Simulation summary

formula & symmetry & case & experiment & method & result \\
\hline
rhombohedral indium gallium zinc oxide & R3m & Al substitutional on Zn (AlZn), 1 in 4 & - & GGA-PBE & a 3.368 angstrom; unit-cell parameter c 26.04 angstrom; average distance from the impurity site to the 4 nearest atoms 1.834 angstrom; volume change per atom 0.030 % \\
cubic FePtNi₆ & Fm-3m & Ag substitutional on Pt (AgPt), 1 in 4 & - & GGA-PBEsol & a 7.103 angstrom; average distance from the impurity site to the 12 nearest atoms 2.531 angstrom; volume change per atom 0.222 % \\
rhombohedral bismuth antimonide & R3m & - & BiSb (R-3m): density 8.392 g/cm³ (284.15 K, specific gravity of Bi-Sb alloy) & GGA-PBEsol & a 4.431 angstrom; unit-cell parameter c 11.31 angstrom; density 8.569 g/cm^3; avg. NN distance r_NN 3.002 angstrom; shortest nearest-neighbor distance 3.002 angstrom \\
rock-salt silver monochloride & Fm-3m & - & a = 5.549 Å (298 K) & GGA-PBE & a 5.605 angstrom \\